Computed values

We ran HSE on interstitial Mn in diamond cubic Si in Fd-3m (charge 0, spin 3/2, about C3v symmetry, nucleus: Si with 4 Si at 2.35 to 2.36 Å, 4.5 Å from the atom with the most spin, mean of 6 alike) (remark: the isotropic part lacks core polarization) and found that its ²⁹Si isotropic hyperfine coupling constant is 6.12 MHz and its anisotropic HF interaction constant b for ²⁹Si (defined by A∥ = a + 2b) is -0.25 MHz.
When interstitial Si in 4H-SiC in P63mc (4H polytype, charge -1, spin 1/2, about C1 symmetry, nucleus: Si with 4 C at 1.82 to 1.91 Å and 1 Si at 2.48 Å, 2.48 Å from the atom with the most spin) is calculated with DD-PBE0 on HSE06 geometries (remark: this charge is never the stable one; the isotropic part lacks core polarization), the ²⁹Si isotropic hyperfine coupling constant is -20.0 MHz and the anisotropic HF interaction constant b for ²⁹Si (defined by A∥ = a + 2b) is -0.35 MHz.
When the Va_{N}-Al_{Si} associate in β-silicon nitride in P63/m, no. 176 (charge -1, spin 1/2, on the N site with 3 Si at a mean 1.73 Å, about Cs symmetry, nucleus: Si with 3 N at 1.76 to 1.78 Å, with the most spin) is calculated with PBEsol on HSE06 geometries (remark: the isotropic part lacks core polarization), the ²⁹Si isotropic hyperfine coupling constant is -683 MHz and the anisotropic HF interaction constant b for ²⁹Si (defined by A∥ = a + 2b) is -30.1 MHz.